Computed values

amorphous-phase InGaZnO4, O atom (bonded to 1 In, 1 Ga and 1 Zn; 3.09 Å from the defect) at interstitial H (charge +1; as a hydroxyl; nearest metals In at 2.4 Å, In at 2.7 Å, Zn at 2.8 Å, Ga at 2.8 Å and In at 2.9 Å) / HSE06 on r2SCAN geometries (remark: such values missed their lab check; a learned potential made the glass) / ¹⁷O quadrupolar coupling constant C_Q 5.25 MHz